First-principles data

| compound | space group | system | method | result |
|---|---|---|---|---|
| orthorhombic FeCo3Pd3 | Imm2 | (100) slab, 6.6 Å film | LDA | N(E) within ~0.2 eV of EF 1.126 states/eV per atom; spin polarisation near the Fermi level -71.66 %; maximum spin magnetic moment on a single atom 3.116 Bohr magnetons |
| tetragonal Zr4Ag | I4/m | (101) slab, 7.1 Å film | GGA-PBEsol | N(E) within ~0.2 eV of EF 1.285 states/eV per atom |
| V5Pd | C2/m | (100) surface, 17.7 Å film | r2SCAN+D3(BJ) | N(E) within ~0.2 eV of EF 0.909 states/eV per atom |
| Hf2NiAg3 | P4mm | (110) surface, 9.7 Å film | GGA-PBEsol | N(E) within ~0.2 eV of EF 0.654 states/eV per atom; maximum spin magnetic moment on a single atom 0.000 Bohr magnetons |
| trigonal WCo4Al | P-3m1 | (10-10) slab, 12.0 Å film | r2SCAN+rVV10 | N(E) within ~0.2 eV of EF 0.837 states/eV per atom; spin polarisation near the Fermi level -36.05 %; maximum spin magnetic moment on a single atom 1.970 Bohr magnetons |
| tetragonal YbAu2 | I4/mmm | - | HSE | N(E) within ~0.2 eV of EF 0.356 states/eV per atom; average electron speed at the Fermi level 6.794 10⁵ m/s |
| Hf3Ir2RhAl3 | P-62m | (10-10) surface, 6.2 Å film | r²SCAN | N(E) within ~0.2 eV of EF 0.784 states/eV per atom |
| trigonal Ta2W | P-3m1 | - | r2SCAN+SOC | N(E) within ~0.2 eV of EF 0.934 states/eV per atom; average electron speed at the Fermi level 4.434 10⁵ m/s |
| V3Mo | Cmcm | (110) surface, 14.6 Å film | GGA-PBEsol | N(E) within ~0.2 eV of EF 1.292 states/eV per atom |
| orthorhombic sodium nickel oxide | Pmmn | (100) slab, 4.2 Å film | GGA-PBEsol | N(E) within ~0.2 eV of EF 0.867 states/eV per atom; spin polarisation near the Fermi level -35.59 %; maximum spin magnetic moment on a single atom 0.586 Bohr magnetons |
| LaIrPtSi2 | P4/nmm | (100) surface, 4.2 Å film | N12-SX | N(E) within ~0.2 eV of EF 0.567 states/eV per atom |
| cubic CaRhP | P213 | (001) slab, 9.2 Å film | GGA-PBEsol | N(E) within ~0.2 eV of EF 0.593 states/eV per atom |
| monoclinic Mg2YGa4 | C2/c | (100) slab, 8.1 Å film | HSE | N(E) within ~0.2 eV of EF 0.458 states/eV per atom |
| Ir2RhAl8 | - | (001) film, about 11 Å thick (on the ordered crystal's own axes), with Ti for the outermost Al | GGA-PBEsol | N(E) within ~0.2 eV of EF 0.779 states/eV per atom; spin polarisation near the Fermi level 19.74 %; maximum spin magnetic moment on a single atom 0.585 Bohr magnetons |
| hexagonal Ru4Rh3Ni | P-6m2 | (11-20) slab, 5.4 Å film | GGA-PBEsol | N(E) within ~0.2 eV of EF 1.565 states/eV per atom; spin polarisation near the Fermi level -12.56 %; maximum spin magnetic moment on a single atom 0.621 Bohr magnetons |
| monoclinic La3Al4Ge2 | C2/m | (010) slab, 6.5 Å film | HISS+SOC | N(E) within ~0.2 eV of EF 0.457 states/eV per atom |